DFT results

hydroxylated monoclinic ZrO2(-111), with 4.5 bridging OH per nm², surface Zr atom (bonded to 6 O, and to N of the adsorbate; 1.2 Å below the adsorbate-free surface's top heavy atom) beside the adsorbed product of the step O-H* + SiH(NMe2)3 → O-SiH(NMe2)2* + HNMe2, coverage 0.75 per nm² | HSE06 ΔSCF on r2SCAN+rVV10 geometries (remark: its lab check passed, but had no case like this; the product may have lower forms; less sure for a transition metal in a compound) | core-level Zr 3d5/2 binding-energy shift (relative to the substrate's own line) 0.32 eV
α-cristobalite SiO2(101) with 4.9 single silanols per nm², Zr atom (bonded to 4 O, and to O of the surface) of intact adsorbed Zr(OEt)4, coverage 0.61 per nm² | r2SCAN ΔSCF on r2SCAN+rVV10 geometries (remark: not checked against measurements; less sure for a transition metal in a compound) | core-level Zr 3d5/2 binding-energy shift (relative to Zr bonded to 4 O in gaseous Zr(OEt)4) 0.26 eV | initial-state part of the Zr 3d5/2 shift (relative to Zr bonded to 4 O in gaseous Zr(OEt)4) 0.87 eV | final-state (screening) part of the Zr 3d5/2 shift (relative to Zr bonded to 4 O in gaseous Zr(OEt)4) -0.61 eV